Computed values

crystal	space group	case	experiment	theory	remark	conduction-band effective mass [m0]
iodine(III) fluoride (IF3)	#36	-	-	rev-vdW-DF2	-	2.88
InSc3N4	#12	biaxial ε∥ = +1.5%, (001) plane	-	r²SCAN	-	0.51
Mo2W2S7Se	#6	biaxial ε∥ = -0.5%, (001) plane	-	LDA	doubtful: the k-points may have missed a band edge, or a crossing of bands	0.55
GeSi11	#5	+1.5% [100]/[010] shear strain	-	GGA-PBEsol	doubtful	0.38
cubic hafnium dioxide	#225	-	-	GGA-PBEsol	-	0.81
SnTiBa2O6	#123	uniaxial [001] strain of +2%, laterally clamped	-	r²SCAN	-	0.39
Al4YBN6	#156	at p = 3 GPa	-	LDA	-	1.67
calcium zirconium oxide (CaZrO3)	#221	lattice fixed to that of CaTiO3	-	GGA-PBE	-	0.46
silicon dioxide (SiO2)	#15	(001) biaxial strain, ε∥ = -2.25%, ε⊥ = 0	SiO2 (amorphous): electron mass 0.5 m_e (film, tunnelling effective mass, thermally grown thin oxide, Fowler-Nordheim tunnelling)	GGA-PBE	-	0.53
In4Al2P5Sb	Pm	-1.5% uniaxial strain along [001]	-	PBE+D3(BJ)	-	0.09
zirconium orthogermanate (ZrGeO4)	#115	-	-	LAK	-	0.31
tetragonal zirconium oxide sulfide	#129	-	-	r²SCAN	-	0.44
rutile germanium oxide	#136	-0.8% axial strain in the [100] direction	-	GGA-PBEsol	-	0.21
GeSc2Se2Te2	#44	-	-	RPBE	-	0.46
ZnMg3F8	#65	-	-	GLLB-SC	-	0.70
AlGaInP3	#156	lattice fixed to that of InGaAlAs3	-	GGA-PBEsol	-	0.07
SnSiC2	#115	-	-	GGA-PBE	-	0.31
Ti4LaBa2LiO12	#139	-	-	AM05	-	0.55
Na3PAs2I2	#42	-	-	r2SCAN+rVV10	doubtful	1.39
yttrium(III) chloride (YCl3)	#176	-	-	r²SCAN	-	1.26
Pb2SeTe	#166	-	-	GGA-PBEsol	-	0.12
rubidium lead tribromide (RbPbBr3)	#221	lattice fixed to that of RbCdBr3	-	GGA-PBEsol	doubtful: the gap is so narrow that the bands may be inverted	0.06
orthorhombic Na2CrO4	Cmcm	-	-	GGA-PBE	doubtful	4.34
AlB2N3	Cmc21	-	-	GGA-PBE	-	0.88